According to harmonic transition-state theory on rev-vdW-DF2, the reaction Ru(Me-amd)2(CO)2* → Ru(Me-amd)(CO)2* + Me-amd* on Ru(0001) precovered with 5.0 CH3 per nm² (1.59 nm² cell, Me-amd: N,N'-dimethylacetamidinate) (remark: this method missed its lab check on clean surfaces' barriers; any barrier to entering the layer is left out; DFT didn't follow the whole path; may be too fast, as any rise to the separated fragments isn't counted) has a decadic logarithm of the reactive sticking coefficient at 300 °C in the absence of blocking by the layer of 0.0.